Sc₅InN₆ (P4/mmm) / PBE / calculated minimum direct energy gap: 0.157 eV
niobium iron antimonide half-Heusler / GW (G₀W₀@PBEsol) / calculated minimum direct energy gap: 0.894 eV
GeSi₃ (C2/m), at 3 GPa / HSE06@PBE / calculated minimum direct energy gap: 1.414 eV
GaSBr (Pmmn), in the CrSBr lattice / HSE03 / calculated minimum direct energy gap: 1.790 eV
hafnium germanate (HfGeO₄) (P4̄m2), in the HfTiO₄ lattice / PBEsol / calculated minimum direct energy gap: 0.848 eV
Ga₂Al₅P₂As₅ (R3m) / PBE / calculated minimum direct energy gap: 1.131 eV
SnGeSeTe (Pm) / HSE06@PBE / calculated minimum direct energy gap: 0.763 eV
cubic calcium zirconium oxide, at 4.5 GPa / HSE06@PBE / calculated minimum direct energy gap: 5.667 eV